Calculated properties

crystal & symmetry & method & remark & energy of formation [eV per atom] \\
\hline
cubic Cs$_{3}$NaNb$_{4}$O$_{12}$ & No. 229 & LDA & doubtful: it includes the strain energy of another functional's geometry & -2.82 \\
triclinic IF$_{3}$ & No. 2 & r2SCAN+D3(BJ) & - & -1.55 \\
Fe2TlSe2 & I4/mmm & WC & doubtful: it includes the strain energy of another functional's geometry & -0.20 \\
trigonal ZnPbSeTe & No. 156 & SCAN & doubtful: it includes the strain energy of another functional's geometry & -0.38 \\
monoclinic MgZnSi$_{2}$P$_{4}$O$_{16}$ & No. 12 & r2SCAN & - & -2.56 \\
Pd8Tl & I4/mmm & MACE-MPA-0 (machine-learned potential) & - & -0.09 \\
monoclinic Mn$_{16}$PbGe & No. 12 & r2SCAN+rVV10 & doubtful: it includes the strain energy of another functional's geometry & 0.52 \\
monoclinic Li$_{2}$SnGeS$_{4}$ & No. 8 & SCAN+rVV10 & doubtful: it includes the strain energy of another functional's geometry & -0.92 \\
monoclinic Y$_{4}$Co$_{4}$Ga & No. 12 & SevenNet-0 (machine-learned potential) & - & -0.33 \\
triclinic C$_{7}$H$_{5}$NS$_{5}$ & No. 2 & vdW-DF-cx & doubtful: it includes the strain energy of another functional's geometry & 0.14 \\
trigonal TiSn$_{3}$S$_{7}$Te & No. 156 & PET-MAD-S 1.6 (machine-learned potential) & doubtful: it includes the strain energy of another functional's geometry & -0.67 \\
tetragonal BaAl$_{2}$S$_{4}$ & No. 97 & LDA & doubtful: it includes the strain energy of another functional's geometry & -1.59 \\